PBEsol on HSE06 geometries gives the O-O pair (O_N–O_N) in 2H-AlN (charge -1, spin 1/2, about C1 symmetry, nucleus: Al with 1 O at 1.80 Å, 2 N at 1.90 to 1.91 Å and 1 Al at 2.54 Å, 2.9 Å from the atom with the most spin) (remark: this charge is never the stable one) a quadrupole coupling eQVzz/h of ²⁷Al of -3.15 MHz and a net spin on the atom (in its Voronoi cell) of 0.159 electrons.
DD-PBE0 on HSE06 geometries gives the Zr-Si pair (Zr_Al–Si_Al) in alpha-Al2O3 (space group R-3c, no. 167) (charge +1, spin 1/2, about C1 symmetry, nucleus: Al with 6 O at 1.84 to 1.98 Å, 3.66 Å from the atom with the most spin) (remark: this charge is never the stable one; the sign means little, as η is near 1) a quadrupole coupling eQVzz/h of ²⁷Al of -2.63 MHz.